When Bi2Pb3Te6 (R-3m) is calculated with r2SCAN+rVV10, the net spin moment is 0.0 μ_B/atom. When Ag3LuTe3 (R-3) is calculated with r2SCAN+rVV10, the net spin moment is 0.0 μ_B/atom. When MnNbB4 (Immm) is calculated with r2SCAN (remark: the magnetic order is undecided), the net spin moment is 0.6 μ_B/atom. We ran r2SCAN+rVV10 on PbAs2Po4 (C2/m) and found that its net spin moment is 0.0 μ_B/atom. When Ru7Zr4As6 (Im-3m) is calculated with r2SCAN, the net spin moment is 0.0 μ_B/atom. When AgAlSe2 (P213) is calculated with r2SCAN+rVV10, the net spin moment is 0.0 μ_B/atom. We ran HSE06 on MoWGe2As2 (Cm) and found that its net spin moment is 0.0 μ_B/atom. We ran r2SCAN on Mn2BiTe (I4/mmm) and found that its net spin moment is 0.0 μ_B/atom.